formula & symmetry & case & theory & remark & relative energy vs. R3m ordering [meV per atom] \\
\hline
ordered CdSe$_{0.5}$Te$_{0.5}$ & F$\bar{4}$3m, No. 216 & - & revTPSS & doubtful: it includes the strain energy of another functional's geometry & 0.105 \\
ordered Ga$_{0.5}$Al$_{0.5}$N & F$\bar{4}$3m, No. 216 & - & DFT (LDA) & doubtful: it includes the strain energy of another functional's geometry & -0.002 \\
ordered AlP$_{0.5}$Sb$_{0.5}$ & Ima2, No. 46 & - & SevenNet-0+D3(BJ) (machine-learned potential) & - & -4.622 \\
Bi$_{3}$Sb$_{5}$ & Cm, No. 8 & Cm order with 42% unlike pairs & DFT-PBE & - & 8.445 \\
Sc$_{2}$OSeTe & Cm, No. 8 & - & LAK & doubtful: it includes the strain energy of another functional's geometry & -52.98 \\
Al$_{2}$CO & P$\bar{4}$m2, No. 115 & - & DFT-r2SCAN & doubtful: it includes the strain energy of another functional's geometry & -183.4 \\